Computed values

Mg8HfZr3Pb4 (I4/mmm)
functional: PBEsol
bulk modulus: 68 GPa

Ti6N (P-31m), neutral N vacancy, 28-atom cell
functional: HISS
density of states within about 0.4 eV of the Fermi level: 0.435 states/eV per atom

Ag3Cu4 (R-3m), (11-20) surface, 6.8 Å film
functional: PBEsol
surface energy: 1.3 J/m2

Cs2AgBiI2Br4 (I4/mmm, no. 139)
functional: MS2
remark: doubtful: it includes the strain energy of another functional's geometry
energy of mixing from Cs2AgBiBr6 and Cs2AgBiI6 in the Fm-3m structure: 6.956 meV/atom

MnAg3Se4 (I-42m, no. 121), molybdenum dopant on a manganese site (Mo_Mn), 1 in 4
functional: PBEsol
substitution energy: -0.1 eV

WMoS3Te (R3m, no. 160), iodine dopant on a tellurium site (I_Te), 1 in 4
functional: r2SCAN+D3(BJ)-ATM
computed widest gap near the Fermi level: 0.454 eV
computed gap between filled and empty levels: 0.000 eV

Al5B2N7 (R3m, no. 160)
functional: LDA
computed widest gap near the Fermi level: 2.697 eV
computed gap between filled and empty levels: 2.697 eV

lutetium oxybromide (R-3m, no. 166), nanosheet, 2 layers
functional: optB88-vdW
mean electron effective mass: 0.91 m_e